First-principles data

r2SCAN+rVV10 run on Zr5Sn3 (P63/mcm) finished: mean atomic volume = 22.6 Å³ per atom